Calculated properties

- amorphous HfO2 with 6.7 OH per nm², reaction O-H* + ZrCp(NMe2)3 → O-Zr(C5H5)(NMe2)2* + HNMe2 (ZrCp(NMe2)3 = (cyclopentadienyl)tris(dimethylamido)zirconium) at a full inhibitor layer of (dimethylamino)trimethylsilane (bound by SiMe3(NMe2) + H* → SiC3H9* + C2H7N; 2.5 per nm²), less one molecule per cell,, 1.19 nm² cell: ωB97M-V//r2SCAN+rVV10 (remark: not checked against measurements; one patch of a glass that a learned potential made) reaction energy (from the separated reactants to the adsorbed products) -1.43 eV
- clean Cu(111) surface, reaction HfCl4 → HfCl3* + Cl* at a full inhibitor layer of butyltrihydroxysilane (bound by Si(nBu)(OH)3 → SiC4H11O3* + ½ H2; 5.4 per nm²), 1.48 nm² cell, gas at 10 Pa: transition-state theory on rev-vdW-DF2//r2SCAN+rVV10 (remark: not checked against measurements; from a constrained structure, not a true saddle; includes a rearrangement of the surface; other bonds change too; the product can fall back, so it assumes a further step that takes 1 s; the reference layer relaxed to a lower form; the top may be a constrained point on the way into the layer; with estimated vibrations) log10 of the net rate per site in s⁻¹, ignoring competing reactions (150 °C) -21.3, log10 of the net rate per site in s⁻¹, ignoring competing reactions (250 °C) -19.5, log10 of the net rate per site in s⁻¹, ignoring competing reactions (350 °C) -18.3
- clean W(110) surface, reaction C6H13F3NSi* → C3H4F3* + C3H9NSi* at a full inhibitor layer of (dimethylamino)dimethyl(3,3,3-trifluoropropyl)silane (bound by SiMe2(C2H4CF3)(NMe2) → SiC6H13NF3* + CH3*; 1.3 per nm²), 1.48 nm² cell: transition-state theory on r2SCAN+rVV10 (remark: this method missed its lab check on layers' densities and losses; with estimated vibrations) Arrhenius activation energy of the forward reaction (250 °C) 0.70 eV, log10 of the prefactor of the forward reaction in s⁻¹ (250 °C) 13.2, log10 of the rate constant of the forward reaction in s⁻¹ (250 °C) 6.4, log10 of the forward rate per site in s⁻¹, ignoring the reverse reaction (250 °C) 6.4
- bare (100) face of TiN, reaction Ru(EtCp)(NC4H4) → C11H12NRu* + H* (by C-H scission, on the surface's metal atoms; Ru(EtCp)(NC4H4) = (ethylcyclopentadienyl)(pyrrolyl)ruthenium) at a full inhibitor layer of butanethiol (bound by BuSH → C4H9S* + ½ H2; 5.6 per nm²), less one molecule per cell,, 1.78 nm² cell, gas at 10 Pa: transition-state theory on optB88-vdW//r2SCAN+rVV10 (remark: not checked against measurements; from a constrained structure, not a true saddle; the final products' energy is unknown; the reference layer relaxed to a lower form; with estimated vibrations) log10 of the net rate per site in s⁻¹, ignoring competing reactions (150 °C) -45.7, log10 of the net rate per site in s⁻¹, ignoring competing reactions (250 °C) -37.1, log10 of the net rate per site in s⁻¹, ignoring competing reactions (350 °C) -31.3
- amorphous SiO2 with 4.1×10¹⁴ OH/cm², MoO2Cl2 adsorbed on a full inhibitor layer of octylphosphonic acid (bound by OctPO3H2 + OH* → PC8H18O3* + H2O; 4.1 per nm²), 1.45 nm² cell: transition-state theory on r2SCAN+rVV10 (remark: not checked against measurements; one patch of a glass that a learned potential made; the slab has a lower form; with estimated vibrations) log10 of the rate constant of molecular desorption in s⁻¹ (250 °C) 12.7
- Si(110) at 1 ML H coverage (one H on every top-layer Si), (cyclopentadienyl)tris(dimethylamido)hafnium adsorbed, 1.25 nm² cell, gas at 10 Pa: transition-state theory on r2SCAN+rVV10 (remark: not checked against measurements) log10 of the equilibrium fractional coverage by the intact molecule, ignoring reactions (250 °C) -10.2
- clean Ru(0001) surface, reaction Rh(acac)3 → C15H20O6Rh* + H* (by C-H scission; Rh(acac)3 = tris(acetylacetonato)rhodium) at a full inhibitor layer of aniline (bound by aniline → C6H6N* + ½ H2; 1.9 per nm²), less one molecule per cell,, 1.57 nm² cell: rev-vdW-DF2//r2SCAN+rVV10 (remark: not checked against measurements) transition-state energy (relative to the separated reactants) -0.99 eV, activation barrier (from the adsorbed state) 0.27 eV, shift of the transition-state energy by the inhibitor (inhibited less uninhibited surface, each at its best site) 1.66 eV, reaction energy (from the separated reactants to the adsorbed products) -1.51 eV
- clean Mo(110) surface, reaction HfCp2Me2 → HfC6H8* + C5H5* + CH3* (in which further bonds part too; HfCp2Me2 = bis(cyclopentadienyl)dimethylhafnium), 1.12 nm² cell: optB88-vdW//r2SCAN+rVV10 (remark: not checked against measurements; other bonds change too) reaction energy (from the separated reactants to the adsorbed products, with the surface annealed) -2.98 eV
- amorphous Si3N4 with surface densities of 4.3 NH2 and 4.3 NH per nm², reaction N-H* + Ru(acac)2(CO)2 → N-Ru(acac)(CO)2* + Hacac (Ru(acac)2(CO)2 = bis(acetylacetonato)dicarbonylruthenium), 2.33 nm² cell: rev-vdW-DF2//r2SCAN+rVV10 (remark: r2SCAN+rVV10 missed its lab check on barriers; its edge-sharing tetrahedra may be unusually reactive; one patch of a glass that a learned potential made; the saddle may be that of another motion; the slab has a lower form) activation barrier (from the adsorbed state) 1.33 eV, transition-state energy (relative to the separated reactants) 0.46 eV
- amorphous Al2O3 with 7.2×10¹⁴ OH/cm², reaction [C6H6N]* + GaCl3 → Cl* + [C6H6N]GaCl2 at a full inhibitor layer of aniline (bound by aniline + OH* → C6H6N* + H2O; 4.5 per nm²), 1.11 nm² cell: optB88-vdW//r2SCAN+rVV10 (remark: not checked against measurements; an unconfirmed saddle; one patch of a glass that a learned potential made; the slab has a lower form) transition-state energy (relative to the separated reactants) 1.05 eV, activation barrier (from the adsorbed state) 1.69 eV
- bare CoSi2(111), ending in a Si-Co-Si trilayer, reaction [C4H9S]* + HfCl4 → Cl* + [C4H9S]HfCl3 at a full inhibitor layer of butanethiol (bound by BuSH → C4H9S* + H*; 3.6 per nm²), less one molecule per cell,, 1.10 nm² cell, gas at 10 Pa: transition-state theory on rev-vdW-DF2//r2SCAN+rVV10 (remark: not checked against measurements; with estimated vibrations) log10 of the net rate per site in s⁻¹, ignoring competing reactions (150 °C) -7.0, log10 of the net rate per site in s⁻¹, ignoring competing reactions (250 °C) -4.5, log10 of the net rate per site in s⁻¹, ignoring competing reactions (350 °C) -2.9